First-principles data

When monoclinic intermetallic NiPtPd8Bi2 (space group No. 12) (pressurized to 1.5 GPa) is calculated with DFT-r2SCAN, the density of states within about 0.4 eV of the Fermi energy is 0.813 states/eV per atom.
We ran DFT-HSE06 on tetragonal intermetallic Zr8Pt2AgAu (space group No. 139) ((100) in-plane biaxial strain of -2.4%) and found that its density of states within about 0.4 eV of the Fermi energy is 0.458 states/eV per atom, its E(ε) − E(0) is 14.26 meV atom⁻¹ and its average in-plane stress (tensile positive) is -4.713 GPa.
We ran BLYP on trigonal hafnium tantalum niobium carbide (HfTaNbC3) (space group No. 164) and found that its density of states within about 0.4 eV of the Fermi energy is 0.328 states/eV per atom.
We ran DFT-r2SCAN on Sc2CoPt3Ag2 (space group Fmmm) and found that its density of states within about 0.4 eV of the Fermi energy is 0.307 states/eV per atom, its electron spin polarization in an energy window around EF is -28.65 %, its max. Γ phonon freq. (computed cell) is 239.0 cm-1 and its maximum atom-resolved spin moment is 1.567 μB.